{"formula": "α-In2Se3-type monolayer of AlGaS2Se with S-Al-Se-Ga-S stacking from the bottom", "case": "the polar form is the one with its fourfold metal below, uniform polarization reversal at fixed lattice, starting with the fourfold metal below and sixfold above, s is the path length over all atoms", "xc": "r2SCAN+rVV10", "remark": "not checked against measurements", "relative energy at s = 0.33 Å [meV per 5-atom cell]": 2.5, "relative energy at s = 0.72 Å [meV per 5-atom cell]": 7.9, "relative energy at s = 1.06 Å [meV per 5-atom cell]": 10.4, "relative energy at s = 1.46 Å [meV per 5-atom cell]": 3.6, "relative energy at s = 1.72 Å [meV per 5-atom cell]": -12.4, "relative energy at s = 2.07 Å [meV per 5-atom cell]": -45.2}